Computed values

Task: estimate the DFT-r2SCAN result for trigonal La₂IrPt in P-3m1.
Answer: La 5d orbital occupancy per atom 2.1, centre of gravity of the occupied La 5d states with respect to the Fermi energy -2.68 eV, La 4f orbital occupancy per atom 0.2, centre of gravity of the occupied La 4f states with respect to the Fermi energy -2.40 eV, Ir 5d orbital occupancy per atom 8.0 and centre of gravity of the occupied Ir 5d states with respect to the Fermi energy -2.42 eV